DFT results

Task: estimate the r2SCAN meta-GGA result for a (02-21)-oriented IrAlSi6 surface (space group #148).
Answer: WF 4.51 eV

Q: What does r2SCAN meta-GGA give for the (210) surface of NiBeSi (space group F-43m) (no spin)?
A: The WF is 4.38 eV.

Task: estimate the r2SCAN meta-GGA result for the (110) surface of Sc2IrO6 (space group P42/mnm).
Answer: WF 6.49 eV

Task: estimate the r2SCAN meta-GGA result for a (0001)-oriented KYHf2N4 surface (space group #166).
Answer: WF 1.57 eV